Computed values

* δ-Y2S3 (space group P21/m): HSE06 lattice contribution to the a-axis thermal conductivity at room temperature (HSE06 + BTE) 2.73 W/(m·K), lattice thermal conductivity κ$_{b}$ at room temperature from HSE06 BTE calculations 4.14 W/(m·K), HSE06 lattice thermal conductivity κ$_{lat}$ in the c direction at room temperature from the phonon Boltzmann equation 2.28 W/(m·K), phonon mean-free-path at a normalised accumulated thermal conductivity of 0.5 at room temperature (Peierls–Boltzmann equation, HSE06) 45.5 nm, Tr(κ$_{L}$)/3 of the isotope-pure crystal at room temperature from the phonon Boltzmann equation with HSE06 3.05 W/(m·K), four-phonon scattering fraction for heat-carrying phonons at room temperature (BTE, HSE06) 4.0 %